O9Ra3Y4 (01-12) in R-3 by r²SCAN+rVV10 (remark: the crystal distorts in a learned potential) => electron affinity (semilocal DFT) 0.54 eV, semilocal ionisation potential IP = E_vac − EV 4.30 eV
Ba2HfO4 (001) in I4/mmm by r2SCAN => electron affinity (semilocal DFT) 0.01 eV, semilocal ionisation potential IP = E_vac − EV 3.85 eV